DFT results

Compound, Symmetry, Method, Remark, Largest atomic moment [μB], Magnetisation [T], Lead of parallel spins over the best other order [meV per magnetic atom]
monoclinic SnCoF8, "C2, monoclinic", r²SCAN+U, the magnetic order is undecided, 0.72, 0.09, 0.0